formula & symmetry & system & theory & remark & result \\
\hline
holmium iron germanide HoFe2Ge2 & I4/mmm & (101) surface, top layer half a layer of Ho, then Fe & r²SCAN & - & E$_{vac}$ − E$_{F}$ 3.45 eV \\
ordered Cd$_{0.5}$Zn$_{0.5}$Se & R3m & zinc vacancy & HSE06 & further charges may be stable & (2+/0) thermodynamic transition level above the valence band edge 0.28 eV; (2+/0) thermodynamic transition level below the conduction band edge 1.44 eV; (0/-) thermodynamic transition level above the valence band edge 0.52 eV; (0/-) thermodynamic transition level below the conduction band edge 1.20 eV; (-/2-) thermodynamic transition level above the valence band edge 0.56 eV; (-/2-) thermodynamic transition level below the conduction band edge 1.17 eV \\